Q: What does LDA on rescaled PBEsol geometries give for the [001]-oriented step edge on the (110) face of nickel monoaluminide [Pm3̄m] (unreconstructed single-layer step, vicinal (430) surface, terrace width 14.2 Å, most stable edge termination in PBEsol at mid-range chemical potentials, lowest-coordinated atom 8-fold Al, excess of 0.5 Al atoms per period relative to bulk plus terraces) (remark: such dipoles came out smaller than the few measured ones)?
A: The step dipole moment per repeat unit (positive when it reduces the work function) is 0.273 D.

Q: What does PBEsol on r2SCAN+rVV10 geometries give for a shorted capacitor of tetragonal (P4mm) PbTiO3 (001) between Rh(001) electrodes (17 cation planes thick, ending in PbO, fcc Rh strained to fit the film, abrupt single-domain model) (remark: the same calculation in r2SCAN+rVV10 missed its lab check; includes any change in the interface's bonding)?
A: The ΔΦB for electrons (P away from electrode − P toward electrode) is 0.21 eV.

Q: What does ωB97M-V//ωB97X-D3(BJ) give for gaseous AlHCl2 (name: dichlorohydridoaluminium)?
A: The Al 3p weight in the excess-electron MO of the relaxed anion is 45 %, the Al 3s weight in the excess-electron MO of the relaxed anion is 26 %, the Cl 3p weight in the excess-electron MO of the relaxed anion is 14 %, the H 1s weight in the excess-electron MO of the relaxed anion is 7 %, the fraction of the excess-electron orbital not spanned by the occupied free-atom shells at the anion equilibrium geometry is 8 % and the rms radius of the anion orbital holding the extra electron after geometry relaxation is 2.0 Å.

Q: What does ωB97X-D3(BJ) give for gaseous LuF3 (name: lutetium trifluoride)?
A: The zero-point vibrational energy is 0.128 eV.